Simulation summary

Ta2Ni3Rh (Amm2)
functional: r2SCAN
calculated band gap: 0.00 eV

AgAl6Sr (P4/mmm)
functional: HSE06
calculated band gap: 0.00 eV

MnP-type SV, (010) surface plane, 9.5 Å thick layer
functional: HISS
calculated band gap: 0.00 eV

IrO3Sr2, (100) surface slab, approximately 7 Å thick, indexed in the ordered unit cell, with Co on the outermost Ir sites
functional: HSE06
calculated band gap: 0.00 eV

Al5CuRh6 (Cmmm), (010) surface plane, 12.6 Å thick layer
functional: HSE06
calculated band gap: 0.00 eV

Y3Sb2Te (P-3m1), (11-20) surface, 8.6 Å film
functional: r2SCAN+D3(BJ)-ATM
calculated band gap: 0.00 eV

Au2MoNi (P4mm)
functional: PBEsol
calculated band gap: 0.00 eV

LaLu3Co2Sn5 (Cm)
functional: r2SCAN
calculated band gap: 0.00 eV

AlLaLu2O6 (Pmn21)
functional: HSE06
calculated band gap: 5.22 eV

InO3Rh perovskite
functional: r2SCAN
calculated band gap: 0.92 eV

IrTiV2 (F-43m), (110) surface plane, 4.3 Å thick layer
functional: r2SCAN+D3(BJ)-ATM+SOC
calculated band gap: 0.00 eV

Cu2HgS3SeSi (Cm)
functional: HSE06
calculated band gap: 1.46 eV

AlBP2 (Pmn21)
functional: HSE06
calculated band gap: 1.19 eV

Al2NiSc, (001) surface slab, thickness ~13 Å, Sn replacing the outermost Al atoms
functional: PBEsol
calculated band gap: 0.00 eV

AcLaS4 (Cm), (010) surface plane, 12.9 Å thick layer
functional: HSE06
calculated band gap: 2.73 eV

CaO6SrTi2 (I-42m)
functional: TPSS
calculated band gap: 2.26 eV